{"formula": "initially bare cubic TaN(100), then modified (added O: 7.8 per nm²)", "case": "recoil ejection of O from the surface, kick along the outward normal to the O atom, which has 2 O-Ta bonds to the surface and is outermost, 0.77 nm² cell at 0 K", "xc": "r2SCAN", "mean length of its O-Ta bonds to the surface before the kick [Å]": 1.94, "q_Bader of the kicked O (before the kick) [e]": -1.18, "mean Bader charge on the bonded Ta neighbors before the kick [e]": 2.58}